| crystal | symmetry | system | theory | remark | defect formation energy [eV] |
|---|---|---|---|---|---|
| CuGaSnSe4 | I-4, no. 82 | neutral point defect Cu_Ga, 35-atom supercell, referenced to the pure elements | HSE06 | doubtful: it includes the strain energy of another functional's geometry | 2.73 |
| Cu2MnSiS4 | I-42m | neutral Cu-on-Si antisite, 32-atom cell, from the pure elements | r²SCAN+rVV10 | - | 1.98 |
| CaPt4Au8 | C2/m, no. 12 | neutral point defect Au_Pt, 26-atom supercell, referenced to the pure elements | PET-OMAD-S (machine-learned potential) | - | 0.11 |
| Ba2AuGa3Ge4 | P-4m2, no. 115 | neutral point defect v_Ga (4-fold site), 30-atom supercell, referenced to the pure elements | r2SCAN | doubtful | 0.05 |
| Rb3Mn2Br7 | I4/mmm, no. 139 | neutral point defect v_Br (site 1 of 3), 24-atom supercell, referenced to the pure elements | PET-OMat-S (machine-learned potential) | not the ground state | 2.55 |
| MnCoAl12 | Amm2 | neutral Al vacancy (next to 10 Al and 1 Co), 28-atom cell, from the pure elements | SevenNet-l3i5 (machine-learned potential) | - | 0.40 |
| BiSb5Se6Te3 | P1 | neutral Se vacancy (site 6 of 6), 30-atom cell, from the pure elements | r²SCAN+D3(BJ) | - | 1.64 |
| Zr2PtGe2 | P4/mbm | neutral Pt-on-Ge antisite, 30-atom cell, from the pure elements | HSE06 | doubtful: it includes the strain energy of another functional's geometry | -0.72 |